Calculated properties

DD-PBE0 on HSE06 geometries predicts that Ga on Si's site next to interstitial K in alpha-quartz SiO2 in P3221 (charge +1, spin 1/2, about C1 symmetry, nucleus: Si with 4 O at 1.59 to 1.63 Å, 3.89 Å from the atom with the most spin) (remark: HSE06, which gave the structure, may spread the hole too far; the isotropic part lacks core polarization) has an isotropic ²⁹Si hyperfine coupling a of 0.72 MHz and an axial ²⁹Si hyperfine coupling b (A∥ = a + 2b) of -0.46 MHz. DD-PBE0 on HSE06 geometries predicts that Si on C's site next to Ti on Si's site in 4H-SiC in P63mc (4H polytype, charge +1, spin 1/2, on the quasi-cubic site of C and the quasi-cubic site of Si, about C3v symmetry, nucleus: Si with 4 C at 1.88 to 2.00 Å, 6.66 Å from the atom with the most spin) (remark: the isotropic part lacks core polarization) has an isotropic ²⁹Si hyperfine coupling a of -16.4 MHz and an axial ²⁹Si hyperfine coupling b (A∥ = a + 2b) of -2.71 MHz.